DFT results

Y2NClI2 (P-4m2) (on the lattice of La2NClI2) was studied in HSE06, where its calculated min. direct gap equals 1.573 eV.